Simulation summary

DFT (r2SCAN) run on Ti₂Mo₃Al₅ intermetallic [Pmmm] finished: maximum on-site magnetic moment = 0.55 Bohr magnetons, saturation magnetization = 0.00 T, magnitude of the spin polarization at the Fermi level = 0.00 %, min(E_non-FM) − EFM = -18 meV per magnetic atom
DFT (r2SCAN) run on RbNiMoO4F [C2/c] finished: maximum on-site magnetic moment = 1.66 Bohr magnetons, saturation magnetization = 0.00 T, min(E_non-FM) − EFM = -46.7 meV per magnetic atom
DFT (r2SCAN) run on SrCoPd intermetallic [Pnma] finished: maximum on-site magnetic moment = 2.00 Bohr magnetons, saturation magnetization = 0.00 T, magnitude of the spin polarization at the Fermi level = 0.00 %, min(E_non-FM) − EFM = -27 meV per magnetic atom
DFT-PBEsol run on Ti₂VFe₃ intermetallic [P6₃/mmc] (remark: the magnetic order is undecided) finished: maximum on-site magnetic moment = 0.89 Bohr magnetons, saturation magnetization = 0.00 T, magnitude of the spin polarization at the Fermi level = 0.00 %, min(E_non-FM) − EFM = -3 meV per magnetic atom
DFT (r2SCAN) run on ScMn2GaGe [I4mm] finished: maximum on-site magnetic moment = 3.45 Bohr magnetons, saturation magnetization = 0.00 T, magnitude of the spin polarization at the Fermi level = 0.00 %, min(E_non-FM) − EFM = -91 meV per magnetic atom
DFT (r2SCAN) run on BaFeZnAs₂ (barium iron zinc arsenide) [P4/nmm] finished: maximum on-site magnetic moment = 2.91 Bohr magnetons, saturation magnetization = 0.00 T, magnitude of the spin polarization at the Fermi level = 0.00 %, min(E_non-FM) − EFM = -330 meV per magnetic atom
r2SCAN+U run on CrTiMoO₆ (chromium titanium molybdenum oxide) [P2₁/c] finished: maximum on-site magnetic moment = 2.42 Bohr magnetons, saturation magnetization = 0.50 T, min(E_non-FM) − EFM = 2 meV per magnetic atom
DFT (r2SCAN) run on WFeC (tungsten iron carbide) [Pnma] (remark: the magnetic order is undecided) finished: maximum on-site magnetic moment = 2.33 Bohr magnetons, saturation magnetization = 0.00 T, magnitude of the spin polarization at the Fermi level = 0.00 %, min(E_non-FM) − EFM = -0.1 meV per magnetic atom